| Crystal | Space group | System | Method | Remark | Result |
|---|---|---|---|---|---|
| indium gallium zinc oxide | P2/m | $\mathrm{H_{i}}$-$\mathrm{Zn_{Ga}}$ pair, with its cations ordered, in its lowest form at each charge | DD-r2SCAN | not checked against measurements | relaxation volume (charge +1, Fermi level at the valence band top) 9.9 Å³; relaxation volume (charge +1, Fermi level at the conduction band bottom) 13.5 Å³ |
| monoclinic HfO2 | P21/c | Al on Hf's site next to N on O's site, in its lowest form at each charge | HSE06 | not checked against measurements | relaxation volume (charge +2, Fermi level at the valence band top) -1.0 Å³; relaxation volume (charge +2, Fermi level at the conduction band bottom) -0.9 Å³; slope of the formation energy with tensile biaxial strain in the (001) plane (charge +2, Fermi level at the valence band top) -67 meV/%; slope of the formation energy with tensile strain under uniaxial stress along [100] (charge +2, Fermi level at the valence band top) -33 meV/% |
| 4H-carborundum | P6$_3$mc | $\mathrm{O_{C}}$-$\mathrm{C_{Si}}$ pair, in its lowest form at each charge | HSE06 | not checked against measurements | relaxation volume (charge +2, Fermi level at the valence band top) -8.7 Å³; relaxation volume (charge +2, Fermi level at the conduction band bottom) -8.0 Å³; slope of the formation energy with tensile biaxial strain in the (001) plane (charge +2, Fermi level at the valence band top) 80 meV/%; slope of the formation energy with tensile strain under uniaxial stress along [100] (charge +2, Fermi level at the valence band top, minimum over orientations) -24 meV/%; slope of the formation energy with tensile strain under uniaxial stress along [100] (charge +2, Fermi level at the valence band top, maximum over orientations) 144 meV/% |
| wurtzite gallium(III) nitride | P6$_3$mc | $\mathrm{Cl_{i}}$, in the lowest form on its migration path | r²SCAN | a rival form or path lies close; not checked against measurements | relaxation volume (charge +1, Fermi level at the valence band top) 19.0 Å³; relaxation volume (charge +1, Fermi level at the conduction band bottom) 24.7 Å³ |
| wurtzite aluminium nitride | - | $\mathrm{C_{N}}$, in its lowest form at each charge | DD-r2SCAN | not checked against measurements | relaxation volume (charge +1, Fermi level at the valence band top) 4.8 Å³; relaxation volume (charge +1, Fermi level at the conduction band bottom) 11.8 Å³; slope of the formation energy with tensile biaxial strain in the (001) plane (charge +1, Fermi level at the valence band top) -34 meV/%; slope of the formation energy with tensile strain under uniaxial stress along [100] (charge +1, Fermi level at the valence band top, minimum over orientations) -34 meV/%; slope of the formation energy with tensile strain under uniaxial stress along [100] (charge +1, Fermi level at the valence band top, maximum over orientations) 31 meV/% |
| HfZrO4 | Pc | Co on Hf's site, an ordered alloy, in its lowest form at each charge | DD-r2SCAN | not checked against measurements | relaxation volume (charge -1, Fermi level at the valence band top) -1.0 Å³; relaxation volume (charge -1, Fermi level at the conduction band bottom) -3.1 Å³ |
| gold | Fm$\bar{3}$m | $\mathrm{P_{i}}$ | r²SCAN | - | relaxation volume (216-site supercell) 27.0 Å³; distance from the defect atom to the nearest Au atom 2.37 Å; Bader charge of the P defect atom 0.27 e |
| theta-aluminium oxide | - | $\mathrm{Hf_{Al}}$, in its lowest form at each charge | r²SCAN | not checked against measurements | relaxation volume (charge -1, Fermi level at the valence band top) 13.0 Å³; relaxation volume (charge -1, Fermi level at the conduction band bottom) 5.8 Å³; slope of the formation energy with tensile biaxial strain in the (001) plane (charge -1, Fermi level at the valence band top) -290 meV/%; slope of the formation energy with tensile strain under uniaxial stress along [100] (charge -1, Fermi level at the valence band top) -104 meV/% |
| LaAl$_2$ | Fd$\bar{3}$m | Al substituting for La in an off-center position | r²SCAN | - | relaxation volume (192-site supercell) -7.4 Å³; distance from the defect atom to the nearest Al atom 2.83 Å; displacement of the Al defect atom from the center of its site 0.66 Å; Bader charge of the Al defect atom -0.18 e |
| diamond cubic elemental silicon | - | $\mathrm{Cl_{i}}$, in the lowest form on its migration path | HSE06 | the same calculation in r2SCAN missed its lab check | relaxation volume (charge +1, Fermi level at the valence band top) 20.5 Å³; relaxation volume (charge +1, Fermi level at the conduction band bottom) 17.7 Å³ |
| anatase titania | I4$_1$/amd | $\mathrm{Mn_{Ti}}$, in its lowest form at each charge | DD-r2SCAN | not checked against measurements | relaxation volume (charge -2, Fermi level at the valence band top) 7.1 Å³; relaxation volume (charge -2, Fermi level at the conduction band bottom) 7.5 Å³ |
| cubic zinc(II) sulfide | - | $\mathrm{Ge_{Zn}}$, in its lowest form at each charge | DD-r2SCAN | not checked against measurements | relaxation volume (charge +2, Fermi level at the valence band top) 10.0 Å³; relaxation volume (charge +2, Fermi level at the conduction band bottom) 29.7 Å³; slope of the formation energy with tensile biaxial strain in the (001) plane (charge +2, Fermi level at the valence band top) -40 meV/%; slope of the formation energy with tensile strain under uniaxial stress along [110] (charge +2, Fermi level at the valence band top) -20 meV/% |